formula	space group	system	functional	remark	result
orthorhombic ordered Hf<sub>0.5</sub>Ti<sub>0.5</sub>Ge	Amm2	-	GGA-PBEsol	-	unit cell dimension a 7.463 angstrom; length of lattice vector b 3.798 angstrom; unit-cell parameter c 4.772 angstrom; crystal density 9.125 g/cm3; nearest-neighbor distance averaged over all atoms 2.635 angstrom; minimum distance from Ti to its nearest neighbors 2.604 angstrom
CuAu-I ordered In<sub>0.5</sub>Ga<sub>0.5</sub>As	P-4m2	-	PBE+D3	-	volume 26 A^3/atom
LaAgSTe	P21/c	-1.6% biaxial strain in the (010) plane	MACE-MPA-0 (machine-learned potential)	-	E<sub>strain</sub> 3.647 meV per atom; average in-plane normal stress (+ tensile, − compressive) -1.458 GPa
rhombohedral ordered MnPS<sub>1.5</sub>Se<sub>1.5</sub>	R3	-	rev-vdW-DF2	-	unit cell dimension a 6.176 angstrom; unit-cell parameter c 19.40 angstrom; crystal density 3.925 g/cm3; nearest-neighbor distance averaged over all atoms 2.223 angstrom; minimum distance from P to its nearest neighbors 2.057 angstrom; longest P bond length in the first coordination shell 2.223 angstrom
InBiSb<sub>2</sub>Te<sub>6</sub>	-	nanosheet, -1.2% equibiaxial in-plane strain	PBE+D3	doubtful	IP 4.8 eV
hexagonal Tl<sub>3</sub>Co<sub>2</sub>RhZr<sub>3</sub>	P-62c	-	GGA-PBE	-	heat of formation -0.1 eV per atom
cubic ordered Ba<sub>0.75</sub>Sr<sub>0.25</sub>O	Pm-3m	+4.5% axial strain along [001] at fixed cross-section	optB88-vdW	-	electron effective mass 0.50 m₀
SrPb	Cmcm	-	optB88-vdW	doubtful	avg. Fermi velocity v<sub>F</sub> 4.932 10⁵ m/s
hexagonal SiC	P6<sub>3</sub>/mmc	-	GGA-PBE	doubtful: it includes the strain energy of another functional's geometry	relative energy E<sub>rel</sub> (reference: P3m1 structure) 792.4 meV per atom
GaTe	-	sheet	GGA-PBE	-	in-plane ⟨Y<sub>2D</sub>⟩ 53.22 N/m
orthorhombic Al<sub>3</sub>B<sub>5</sub>N<sub>8</sub>	Pmm2	-	vdW-DF-cx	doubtful: it includes the strain energy of another functional's geometry	heat of formation -1.1 eV per atom
InGaO2	P-6m2	-	LDA	doubtful: it includes the strain energy of another functional's geometry	heat of formation -1.4 eV per atom
SnCuO2	-	sheet	PBE+D3	-	electron work function 5.1 eV
K3TaO8	I-42m	+1.6% biaxial strain in the (001) plane	GGA-PBEsol	-	calculated lowest direct bandgap 3.332 eV
W4TiCN4	P3m1	-	GGA-PBE	-	electronic density of states near the Fermi level (within about 0.2 eV) 0.513 states/eV per atom
orthorhombic CuLaRbO<sub>3</sub>	Imm2	at p = 4 GPa	revTPSS	-	electronic density of states near the Fermi level (within about 0.2 eV) 0.146 states/eV per atom